Simulation summary

formula & symmetry & case & functional & remark & result & experimental value \\
\hline
Fe3Co2Ni7 & Pmmm & -3% biaxial strain in the (001) plane & EAM (force field) & - & ΔE vs. the undeformed cell 11.06 meV/atom; average in-plane stress (σxx + σyy)/2 (tensile > 0) -5.768 GPa & - \\
α-Ga2O3 & R-3c & +2.4% uniaxial strain along [11-20] & SCAN & - & computed minimum direct band gap 3.385 eV & unstrained Ga2O3 (α (corundum), R-3c): smallest direct gap 5.3 eV \\
Ca1 Mn2 Te3 & P-3m1 & - & PET-OMat-S (machine-learned potential) & not the ground state & average volume per atom 27.3 Å3/atom & - \\
cubic perovskite KBiO3 & - & - & SCAN & - & electronic DOS in a window of about ±0.2 eV centered on the Fermi energy 0.310 states/eV per atom & - \\